Computed values

CdCaF4 [P4/mmm] by DFT (LDA) -> mixing enthalpy with respect to Fm-3m CaF2 and Fm-3m CdF2 3.859 meV per atom